First-principles data

When Zn6CdCaS8 (space group P-42m) is calculated with MACE-MPA-0 (machine-learned potential), the atomic volume is 22.2 A^3/atom.

We ran GGA-PBEsol on Zn2Mg2SeTe3 (space group Pm) (+3% biaxial strain in the (001) plane) and found that its atomic volume is 30.1 A^3/atom.

We ran PET-OMat-S (machine-learned potential) on Pd5Hf (space group F-43m) (at 10 GPa) and found that its atomic volume is 15.6 A^3/atom.

When AlGaPSb (space group P3m1) is calculated with GGA-PBEsol, the atomic volume is 24.4 A^3/atom.

We ran MACE-MPA-0 (machine-learned potential) on Zn2CuMg3O6 (space group P3m1) and found that its atomic volume is 12.2 A^3/atom.

When VNb2N3 (space group P-6m2) (+1.2% biaxial strain in the (0001) plane) is calculated with CHGNet 0.3.0 (machine-learned potential), the atomic volume is 10.5 A^3/atom.

We ran LDA on MgZnO2 (space group C2/m) and found that its atomic volume is 9.4 A^3/atom.

We ran r²SCAN on SnGe (space group Pmma) and found that its atomic volume is 28.9 A^3/atom.